Computed values

Compound  Symmetry  Case  Functional  Remark  Result
YCuF6  R-3, No. 148  -  r2SCAN+D3(BJ)  -  largest spin moment on one atom 1.264 μB
Y3NiIn2Ga3  P-62m  (10-10) surface, 12.3 Å film  r2SCAN+rVV10  -  surface energy 1.2 J/m2
CsMg2Zn2As3  P-4m2, No. 115  neutral arsenic monovacancy (V_As) (4-fold site), 32-atom supercell, referenced to the pure elements  HSE06  doubtful: it includes the strain energy of another functional's geometry  formation energy 2.7 eV
ScAl2Si  I-4m2  (100) surface, 9.7 Å film  HSE06  doubtful: it includes the strain energy of another functional's geometry  surface energy 1.3 J/m2